First-principles data

monoclinic Ca2P2Se6 (P21/c, #14)
functional: r2SCAN+rVV10
modulus of rigidity: 20 GPa
tensile modulus: 50 GPa

tetragonal ScNbSb (I4/mmm, #139)
functional: r²SCAN
modulus of rigidity: 50 GPa
tensile modulus: 131 GPa

Fe7Ni (Im-3m)
functional: r²SCAN
modulus of rigidity: 92 GPa
tensile modulus: 238 GPa

SbPO2F6 (P-1)
functional: r2SCAN+rVV10
modulus of rigidity: 8 GPa
tensile modulus: 20 GPa

orthorhombic Nb2Cr2C3 (Cmcm, #63)
functional: r²SCAN
modulus of rigidity: 123 GPa
tensile modulus: 311 GPa

PbYO (P4/nmm)
functional: r²SCAN
modulus of rigidity: 32 GPa
tensile modulus: 84 GPa

Nd2ZnSi3 (Imm2)
functional: r²SCAN
modulus of rigidity: 65 GPa
tensile modulus: 158 GPa

Y3Fe4Al2 (P-1)
functional: r²SCAN
modulus of rigidity: 53 GPa
tensile modulus: 131 GPa

L10 PtCd
functional: r²SCAN
modulus of rigidity: 53 GPa
tensile modulus: 144 GPa

cubic Bi2Zr2O7 (Fd-3m, #227)
functional: r²SCAN
modulus of rigidity: 77 GPa
tensile modulus: 199 GPa

monoclinic In7GaV8O28 (C2, #5)
functional: r2SCAN+U
modulus of rigidity: 47 GPa
tensile modulus: 126 GPa

V4AlGeC2 (P-6m2)
functional: r²SCAN
modulus of rigidity: 129 GPa
tensile modulus: 317 GPa

monoclinic NaMoO3 (P21/c, #14)
functional: r2SCAN+U
modulus of rigidity: 91 GPa
tensile modulus: 222 GPa

MgZn3Te4 (Pmn21)
functional: r2SCAN+rVV10
modulus of rigidity: 20 GPa
tensile modulus: 53 GPa

monoclinic CaLaCrTiO6 (Pc, #7)
functional: r²SCAN
modulus of rigidity: 103 GPa
tensile modulus: 262 GPa

orthorhombic ZrNiIr (Imma, #74)
functional: GGA-PBEsol
modulus of rigidity: 102 GPa
tensile modulus: 266 GPa

Ti8O (P-3m1)
functional: r²SCAN
modulus of rigidity: 61 GPa
tensile modulus: 158 GPa

monoclinic Ca5CdO6 (C2/m, #12)
functional: r²SCAN
modulus of rigidity: 75 GPa
tensile modulus: 186 GPa

MgRuO4 (I41md)
functional: r²SCAN
modulus of rigidity: 68 GPa
tensile modulus: 181 GPa

NASICON-type NaZr2(PO4)3
functional: r2SCAN+rVV10
modulus of rigidity: 49 GPa
tensile modulus: 126 GPa

La3Sn2O (Pnma)
functional: r²SCAN
modulus of rigidity: 26 GPa
tensile modulus: 66 GPa

hexagonal Y3Zr2Sb3 (P63/mcm, #193)
functional: r2SCAN+rVV10
modulus of rigidity: 52 GPa
tensile modulus: 131 GPa

Zn2SiO5 (Imm2)
functional: r²SCAN
modulus of rigidity: 32 GPa
tensile modulus: 87 GPa

tetragonal HfCuGe (I4/mmm, #139)
functional: r²SCAN
modulus of rigidity: 87 GPa
tensile modulus: 219 GPa

tetragonal Zn2GaPN4 (I-4, #82)
functional: r²SCAN
modulus of rigidity: 110 GPa
tensile modulus: 279 GPa

monoclinic CaLu2Te4 (P2/m, #10)
functional: r²SCAN
modulus of rigidity: 25 GPa
tensile modulus: 61 GPa

tetragonal Fe3Ni12Ge (P4/mmm, #123)
functional: r²SCAN
modulus of rigidity: 103 GPa
tensile modulus: 265 GPa

monoclinic Li3LaGa2 (C2/m, #12)
functional: r2SCAN+rVV10
modulus of rigidity: 17 GPa
tensile modulus: 45 GPa

tetragonal Ta5As4 (I4/m, #87)
functional: r2SCAN+rVV10
modulus of rigidity: 82 GPa
tensile modulus: 206 GPa

YZrGa (I4/mmm)
functional: GGA-PBEsol
modulus of rigidity: 40 GPa
tensile modulus: 102 GPa

triclinic NaNd3MnTi3O12 (P1, #1)
functional: r2SCAN+U
modulus of rigidity: 77 GPa
tensile modulus: 198 GPa

In3AsSe3 (Pmm2)
functional: r²SCAN
modulus of rigidity: 15 GPa
tensile modulus: 38 GPa